According to optB88-vdW, the (100) surface of CoPtNi2 in I4/mmm (7.2 Å film) has an electronic density of states near the Fermi level (within about 0.2 eV) of 1.496 states/eV per atom, a spin polarization around the Fermi energy of -75.33 % and a largest atomic spin magnetic moment of 1.925 μB. At the r2SCAN+D3(BJ)-ATM level, Ge substituting for Mg in karrooite (MgTi2O5) in Cmcm (1 in 6) shows a substitution energy E<sub>sub</sub> of 5.4 eV. At the DFT-HSE06 level, a (10-10)-oriented surface of rhombohedral GaCu<sub>2</sub>PtSc<sub>4</sub> in R-3m, No. 166 (d<sub>slab</sub> = 4.0 Å) shows a WF of 3.3 eV. At the DFT-r2SCAN level, Pb on the Ca site (Pb<sub>Ca</sub>) in hexagonal CaBaS<sub>2</sub> in P6<sub>3</sub>/mmc, No. 194 (1-in-8 replacement) shows an a-axis lattice constant of 4.234 angstrom, a length of lattice vector c of 14.33 angstrom, a mean distance between the dopant and its 6 nearest neighbours of 2.991 angstrom and a ΔV/V (per-atom volumes) of 1.017 %.